Simulation summary

Cd7ZnSe5Te3 (space group P3m1), neutral Cd vacancy (site 6 of 7), 48-atom cell / r2SCAN / theoretical energy gap between occupied and unoccupied states 0.000 eV
orthorhombic CdHg3SeTe3 (space group Amm2, orthorhombic), neutral Hg-on-Se antisite, supercell of 32 atoms / PBEsol / theoretical energy gap between occupied and unoccupied states 0.062 eV